DFT results

Calculations on Ba4P2O (Cmce) with HSE06 hybrid DFT yield a N_v*K* for holes (HSE06) of 1.6, a smallest principal hole effective mass (HSE06) of 0.60 m₀, a HSE06 hole effective mass along the heaviest direction of 1.69 m₀, a minimum same-k energy spacing between the topmost valence band and the next near the valence band maximum in HSE06 of 0.09 eV, an assured HSE06 complexity factor for holes of 1.1 and an assured valence-band density of states effective mass at the HSE06 level of 0.83 m₀.
Calculations on InO (I4/mmm) with HSE06 hybrid DFT yield a N_v*K* for holes (HSE06) of 8.4, a smallest principal hole effective mass (HSE06) of 0.13 m₀, a HSE06 hole effective mass along the heaviest direction of 4.95 m₀, a minimum same-k energy spacing between the topmost valence band and the next near the valence band maximum in HSE06 of 1.82 eV, an assured HSE06 complexity factor for holes of 8.4 and an assured valence-band density of states effective mass at the HSE06 level of 1.51 m₀.
Calculations on chalcopyrite cadmium silicon arsenide (I-42d, No. 122) with HSE06 hybrid DFT yield a N_v*K* for holes (HSE06) of 1.0, a smallest principal hole effective mass (HSE06) of 0.18 m₀, a HSE06 hole effective mass along the heaviest direction of 0.43 m₀, a minimum same-k energy spacing between the topmost valence band and the next near the valence band maximum in HSE06 of 0.21 eV, an assured HSE06 complexity factor for holes of 1.0 and an assured valence-band density of states effective mass at the HSE06 level of 0.29 m₀.
Calculations on BaZnOS (barium zinc oxysulfide) (Cmcm, No. 63) with HSE06 hybrid DFT yield a N_v*K* for holes (HSE06) of 1.4, a smallest principal hole effective mass (HSE06) of 0.40 m₀, a HSE06 hole effective mass along the heaviest direction of 2.18 m₀, a minimum same-k energy spacing between the topmost valence band and the next near the valence band maximum in HSE06 of 0.34 eV, an assured HSE06 complexity factor for holes of 1.4 and an assured valence-band density of states effective mass at the HSE06 level of 1.02 m₀.
With HSE06 hybrid DFT, we obtain for NiAs-type beryllium selenide a N_v*K* for holes (HSE06) of 4.3, a smallest principal hole effective mass (HSE06) of 0.16 m₀, a HSE06 hole effective mass along the heaviest direction of 2.68 m₀, a minimum same-k energy spacing between the topmost valence band and the next near the valence band maximum in HSE06 of 0.35 eV, an assured HSE06 complexity factor for holes of 4.3 and an assured valence-band density of states effective mass at the HSE06 level of 1.14 m₀.
Calculations on ZnCN2 (zinc cyanamide) (I-42d, No. 122) with HSE06 hybrid DFT yield a N_v*K* for holes (HSE06) of 7.3, a smallest principal hole effective mass (HSE06) of 1.04 m₀, a HSE06 hole effective mass along the heaviest direction of 4.50 m₀, a minimum same-k energy spacing between the topmost valence band and the next near the valence band maximum in HSE06 of 0.05 eV, an assured HSE06 complexity factor for holes of 6.9 and an assured valence-band density of states effective mass at the HSE06 level of 7.04 m₀.
With HSE06 hybrid DFT, we obtain for zinc-blende gallium(III) arsenide a N_v*K* for holes (HSE06) of 1.9, a smallest principal hole effective mass (HSE06) of 0.38 m₀, a HSE06 hole effective mass along the heaviest direction of 0.38 m₀, a minimum same-k energy spacing between the topmost valence band and the next near the valence band maximum in HSE06 of 0.00 eV, an assured HSE06 complexity factor for holes of 1.9 and an assured valence-band density of states effective mass at the HSE06 level of 0.59 m₀.
With HSE06 hybrid DFT, we obtain for 8H-zinc sulphide a N_v*K* for holes (HSE06) of 1.2, a smallest principal hole effective mass (HSE06) of 1.13 m₀, a HSE06 hole effective mass along the heaviest direction of 1.21 m₀, a minimum same-k energy spacing between the topmost valence band and the next near the valence band maximum in HSE06 of 0.00 eV, an assured HSE06 complexity factor for holes of 1.2 and an assured valence-band density of states effective mass at the HSE06 level of 1.29 m₀.